{"formula": "AlGaAs (Al content 31.25%)/Ge heterostructure on GaAs0.625P0.375(110)", "xc": "HSE06+SOC", "VBO (Al0.3125Ga0.6875As − Ge) [eV]": -0.799, "theoretical Eg(Al0.3125Ga0.6875As) [eV]": 1.72, "theoretical Eg(Ge) [eV]": 0.607}
{"formula": "P2/c InTaO4(110) on I-42d CuAlS2(110)", "xc": "r2SCAN+rVV10", "ideal work of separation [J/m2]": 1.41, "shortest distance across the interface [angstrom]": 1.79, "interface dipole [eV]": -1.63}
{"formula": "Ba3Cd2As2F4", "sg": "I4/mmm", "xc": "HSE06", "remark": "or more", "HSE06 hole effective mass along the heaviest direction [m_0]": 50}
{"formula": "hafnium tantalum aluminum carbide (Hf4Ta2AlC5)", "sg": "P63/mmc", "xc": "r²SCAN", "volumetric mass density [g/cm^3]": 12.24, "energy above the lowest-energy combination of other phases [meV atom⁻¹]": 9, "cohesive energy of the solid [eV atom⁻¹]": 7.84, "N(EF) [per eV per atom]": 0.24}